Simulation summary

gas-phase dissociative ionization e⁻ + InCl(OMe) → In(OMe)⁺ + Cl + 2 e⁻ by PBE0-D3(BJ)//ωB97X-D3(BJ) (remark: not checked against measurements) => thermodynamic threshold energy at 0 K 10.24 eV
gas-phase dissociative ionization e⁻ + Rh(CO)(CNMe) → Rh(CNMe)⁺ + CO + 2 e⁻, CNMe: methyl isocyanide by ωB97M-V//ωB97X-D3(BJ) (remark: not checked against measurements) => thermodynamic threshold energy at 0 K 8.11 eV
gas-phase ion-pair formation e⁻ + OsMe2 → OsMe⁺ + CH3⁻ + e⁻ by CCSD(T)//ωB97X-D3(BJ) (remark: not checked against measurements) => thermodynamic threshold energy at 0 K 10.40 eV
gas-phase dissociative electron attachment e⁻ + TMDSO → CH3SiHOSiH(CH3)2 + CH3⁻, parent molecule: 1,1,3,3-tetramethyldisiloxane by B2GP-PLYP-D3(BJ)//ωB97X-D3(BJ) (remark: not checked against measurements) => thermodynamic threshold energy at 0 K 3.92 eV
gas-phase dissociative ionization e⁻ + HfCl2(NMe2) → HfCl(NMe2) + Cl⁺ + 2 e⁻ by PBE0-D3(BJ)//ωB97X-D3(BJ) (remark: not checked against measurements; the spin-orbit correction may lower a closed shell slightly too much) => thermodynamic threshold energy at 0 K 18.33 eV
electron-attachment-induced cleavage of vapor-phase NbH₂ into neutral NbH and the atomic hydrogen anion by CCSD(T)//ωB97X-D3(BJ) (remark: not checked against measurements) => thermodynamic threshold energy at 0 K 2.00 eV
gas-phase dissociative electron attachment e⁻ + RuCpH(CO)2 → RuCp(CO)2⁻ + H by PBE0-D3(BJ)//ωB97X-D3(BJ) (remark: not checked against measurements) => thermodynamic threshold energy at 0 K 1.29 eV
the gas-phase dissociative ionization e⁻ + WCl2(NH2) → WCl(NH2)⁺ + Cl + 2 e⁻ by CCSD(T)//ωB97X-D3(BJ) (remark: not checked against measurements) => thermodynamic threshold energy at 0 K 11.86 eV